DFT results

Task: estimate the scalar-relativistic CCSD(T) result for a two-atom system of uncharged H and Ca in free space (lowest-lying state found, measured from the free-atom dissociation limit) (remark: not checked against measurements).
Answer: interatomic potential at 0.6 Å 42.95 eV, interatomic potential at 0.7 Å 27.19 eV, interatomic potential at 0.9 Å 12.09 eV, interatomic potential at 1 Å 8.156 eV, interatomic potential at 1.1 Å 5.326 eV and interatomic potential at 1.2 Å 3.224 eV